{"formula": "hydroxylated α-cristobalite SiO2(101) (single silanols, 4.9 OH/nm²)", "case": "band of the antisymmetric Si-C stretch of CH3 bonded to Si (mixed with the rock of CH3 bonded to Si; skeletal bend at Si bonded to two C and two O; one mode per cell) at the reacting site after the step O-H* + SiMe3(OEt) → O-SiMe2(OEt)* + CH4, simulation cell of 1.6 nm²", "xc": "PBEsol", "remark": "the product may have lower forms", "mean length of the stretching bonds [Å]": 1.851}